Simulation summary

We ran r²SCAN+D4 on a two-dimensional crystal of CaFAt (space group P4/nmm) (3-layer stack) and found that its cleavage energy Ecl is 0.18 J m-2.

When a two-dimensional crystal of SnZnS2 (space group Cm) (3-layer stack) is calculated with r²SCAN+D3(BJ), the cleavage energy Ecl is 0.45 J m-2.

We ran HSE06+D3 on a two-dimensional crystal of ZnTe (zinc telluride) (space group R-3m) (2-layer stack) and found that its cleavage energy Ecl is 0.22 J m-2.

We ran DFT (LDA) on a sheet of Cu2MoSe4 (space group P-42m) (1 layer) and found that its cleavage energy Ecl is 0.32 J m-2.